compound & space group & system & theory & valence band maximum below the vacuum level [eV] \\
\hline
ScSiTe₃ & P3̄1m & two-dimensional (2D) nanosheet, 2L & r2SCAN+rVV10 & 5.61 \\